crystal  symmetry  system  method  lowest optical phonon at the zone centre (negative if imaginary) [cm⁻¹]
triclinic C₆H₄ClNO₂  P1, triclinic  at 2 GPa  r2SCAN+D3(BJ)  84.34